Simulation summary

Task: estimate the LDA+U result for Ag₂CuO (space group C2/m, #12).
Answer: average DOS within approximately ±0.2 eV of the Fermi level 0.164 states/eV per atom

Q: What does PBEsol give for Cr3Si-type Mo₃Si (ε_[001] = -1.5%, uniaxial) (remark: doubtful)?
A: The average DOS within approximately ±0.2 eV of the Fermi level is 0.492 states/eV per atom.